{"formula": "C3NZr4", "sg": "Pm-3m, #221", "xc": "PET-OMAD-S (machine-learned potential)", "formation energy per atom [eV per atom]": -1.25}
{"formula": "3R-WS2", "sg": "R3m", "case": "sheet, 1 layer", "xc": "PBE+D3(BJ)", "formation energy per atom [eV per atom]": -0.87}
{"formula": "N3NaSi2", "sg": "Cmc2_1, #36", "xc": "DFT-PBE", "formation energy per atom [eV per atom]": -1.03}
{"formula": "K2Cd2O3", "sg": "P21/c", "xc": "PBE+D3(BJ)", "formation energy per atom [eV per atom]": -1.20}
{"formula": "zinc-blende MgSe", "sg": "F-43m", "measured": "MgSe (phase not stated): formation enthalpy -272.9 kJ/mol, or -1.414 eV/atom", "xc": "PBE+D3", "formation energy per atom [eV per atom]": -1.21}
{"formula": "HfTe2 (hafnium ditelluride)", "sg": "P6_3mc, #186", "xc": "vdW-DF-C09", "remark": "doubtful: it includes the strain energy of another functional's geometry", "formation energy per atom [eV per atom]": -0.81}
{"formula": "C6Ge5Sn", "sg": "Cm, #8", "xc": "DFT-PBEsol", "formation energy per atom [eV per atom]": 0.47}
{"formula": "C6GeSi5", "sg": "P31m, #157", "xc": "DFT-PBEsol", "formation energy per atom [eV per atom]": 0.15}